First-principles data

RPBE-D3//r2SCAN+rVV10 gives AsH3 adsorbed on the hydroxylated (0001) surface of α-Al2O3, with 15.3 bridging OH groups per nm² (non-dissociative adsorption, θ = 0.73 nm⁻²) (remark: not checked against measurements) an adsorption energy (negative if bound) of -0.34 eV.

r2SCAN-D4//ωB97X-D3(BJ) gives the gas-phase dissociative ionization e⁻ + SiMeBr → SiMe + Br⁺ + 2 e⁻ (remark: not checked against measurements) a thermochemical threshold energy at 0 K of 15.68 eV.

LAK on r2SCAN geometries predicts that SiGe (F-43m) with Bi on 6.25% of the Si sites (1.5×10²¹ cm⁻³) (ordered alloy, periodic array of neutral dopants, at the undoped r2SCAN lattice, no spin-orbit coupling) (remark: not checked against measurements; the sampled k-points may miss some valleys) has a Fermi level above the conduction band edge (undoped host with as many electrons in jellium) of 0.348 eV.

r2SCAN ΔSCF on HSE06 geometries predicts that a Si atom (bonded to 3 O at 1.55 to 1.64 Å and 1 N at 1.78 Å; 1.1 Å into the amorphous SiO2 from the interface at the N face (000-1) of GaN) in a stack of SiO2/GaN stack with interfaces on the polar GaN faces (remark: atoms' shifts narrowly missed their lab check; one small model of the interface; the frozen core made Si's shifts 12% too large in test molecules) has a core-level Si 2p binding-energy shift (relative to the mean line inside the amorphous SiO2) of -0.81 eV.

r2SCAN+rVV10 predicts that the reaction [C4H9N]H* + HfCp(NMe2)3 → [C4H9N]Hf(C5H5)(NMe2)2* + HNMe2 (HfCp(NMe2)3 = (cyclopentadienyl)tris(dimethylamido)hafnium) at a full inhibitor layer of butylamine (bound by BuNH2 + OH* → C4H10N* + H2O; 4.2 per nm²) on a-HfO2 (6.7 OH/nm²) (A = 1.19 nm² per cell) (remark: one patch of a glass that a learned potential made) has a reacting H-N distance at the transition state (shorter of two) of 1.30 Å, a reacting H-N distance at the transition state (longer of two) of 1.39 Å, a reacting Hf-N distance at the transition state (shorter of two) of 2.28 Å and a reacting Hf-N distance at the transition state (longer of two) of 2.55 Å.

optB88-vdW//rev-vdW-DF2 gives the splitting of surface-bound SiO into adsorbed oxygen and silicon atoms on Ir(211) (remark: the same calculation in rev-vdW-DF2 missed its lab check; the saddle has no imaginary mode on a rigid slab) an activation barrier from the adsorbed reactant of 1.27 eV and an energy of the transition state relative to the gas-phase reactant of -2.50 eV.

r2SCAN+rVV10//rev-vdW-DF2 predicts that the dissociation of adsorbed CH3NH into adsorbed CH3N and H on Ru(10-15) (remark: not checked against measurements) has a reaction energy (each species adsorbed separately) of -0.27 eV.

HSE06 (partly with r2SCAN force constants) + T-matrix and Boltzmann transport predicts that Co on Ga's site in zinc-blende GaP (space group F-43m) (charge -1, 3 unpaired electrons, no free-carrier scattering, 1e20 defects/cm³) (remark: the same calculation in r2SCAN missed its lab check on dopants that give free carriers; the defect's scattering is probably a little low; leaves out scattering by the defect's spin or reorientation; the change in the bonds probably reaches beyond the atoms calculated) has a mean phonon-defect scattering rate from the force-constant change alone (0.5 THz) of 0.0040 ns⁻¹, a mean phonon-defect scattering rate from the force-constant change alone (1 THz) of 0.067 ns⁻¹, a mean phonon-defect scattering rate from the force-constant change alone (1.5 THz) of 0.36 ns⁻¹, a mean phonon-defect scattering rate from the force-constant change alone (2 THz) of 1.3 ns⁻¹ and a mean phonon-defect scattering rate from the force-constant change alone (3 THz) of 6.0 ns⁻¹.

PBE0-D3(BJ)//ωB97X-D3(BJ) gives gaseous GeH2MeCl (name: chloro(methyl)germane) (remark: not checked against measurements) a vertical ionization energy of 10.61 eV and an adiabatic ionization energy of 10.09 eV.

PBE0-D3(BJ) predicts that the gas-phase reaction BiMe2Ph → BiMe2 + Ph (remark: not checked against measurements) has a bond dissociation enthalpy at 298 K of 248.9 kJ/mol and a reaction entropy at 298 K and 1 bar of 176 J/(mol K).

B2GP-PLYP-D3(BJ)//ωB97X-D3(BJ) predicts that the gas-phase dissociative electron attachment e⁻ + Ru(dmpd) → Ru⁻ + dmpd (dmpd: 2,4-dimethylpentadienyl) (remark: not checked against measurements; an atom's spin-orbit lowering may be too small; spin-contaminated) has a thermochemical threshold energy at 0 K of 2.50 eV.

r2SCAN meta-GGA predicts that Li3Au (space group Fm-3m) (r2SCAN structure) (remark: the lattice has imaginary phonons at 295 K in one or more functionals) has a ballistic conductance per area (across the (001) plane) of 0.631 ×10¹⁵ S/m², a ballistic conductance per area (across the (110) plane) of 0.572 ×10¹⁵ S/m² and a ballistic conductance per area (across the (111) plane) of 0.610 ×10¹⁵ S/m².